Compound & Space group & Case & Theory & Remark & Result \\
\hline
Ga3Al2AsSb4 & Imm2 & - & GGA-PBEsol & doubtful: the gap is so narrow that the bands may be inverted & hole mass (harmonic mean over directions) 0.066 m_e \\
Mg2ZnAl2Si3N8 & Pm & - & r²SCAN & - & hole mass (harmonic mean over directions) 0.992 m_e \\
ordered Cd0.8Zn0.2Te & R3m & - & r²SCAN & - & hole mass (harmonic mean over directions) 0.220 m_e \\
WSTe & P-3m1 & sheet, 1 layer & PBE+D3(BJ) & - & hole mass (harmonic mean over directions) 8.297 m_e \\
Cs6OBrCl3 & R-3c & - & r²SCAN & doubtful & hole mass (harmonic mean over directions) 5.652 m_e \\
Sn3O4 & P42/mbc & - & optB86b-vdW & - & hole mass (harmonic mean over directions) 1.065 m_e \\
ordered In0.5Ga0.5Se & Cm & - & vdW-DF2 & - & hole mass (harmonic mean over directions) 0.118 m_e \\
Mg4SnPbO8 & F-43m & - & PBEsol+D3(BJ) & doubtful & hole mass (harmonic mean over directions) 0.523 m_e \\
NaLiSi4N6 & Cm & - & optB88-vdW & - & hole mass (harmonic mean over directions) 2.610 m_e; energy of mixing from NaSi2N3 and LiSi2N3 in the Cmc21 structure 10.69 meV/atom \\
YInAlGaO6 & R3 & - & GGA-PBE & - & hole mass (harmonic mean over directions) 2.197 m_e \\
MoSeTe & P63mc & ultrathin sheet, 2 layers & rev-vdW-DF2 & doubtful & hole mass (harmonic mean over directions) 1.780 m_e \\
ordered In0.5Al1.5O3 & R3 & - & PBEsol+D3(BJ) & - & hole mass (harmonic mean over directions) 2.314 m_e \\
AlIn2P2As & Cm & - & GGA-PBE & - & hole mass (harmonic mean over directions) 0.174 m_e; energy of mixing from In3P2As and Al3P2As in the Cm structure 15.72 meV/atom \\
HfZrTiGeO8 & Pmmm & - & WC & - & hole mass (harmonic mean over directions) 1.846 m_e \\
SO6I2 & C2/c & ultrathin sheet, 2 layers & PBE+D3(BJ) & - & hole mass (harmonic mean over directions) 0.841 m_e \\
CsKMg2F6 & Fm-3m & - & GGA-PBEsol & - & hole mass (harmonic mean over directions) 1.134 m_e; shear modulus (Hill average) 44.21 GPa; Young's modulus (Hill average) 110.2 GPa; highest zone-centre vibration of the computed cell 434.7 cm⁻¹; energy of mixing from KMgF3 and CsMgF3 in the Pm-3m structure 13.75 meV/atom; Poisson's ratio (Hill average) 0.247 \\